DFT (PBE) run on wurtzite gallium(III) antimonide (P6_3mc), (11-20)-oriented surface, 8.6 Å thick finished: ionization potential = 4.64 eV [experiment: GaSb (F-43m): ionisation energy = 4.8 eV (photoemission threshold)]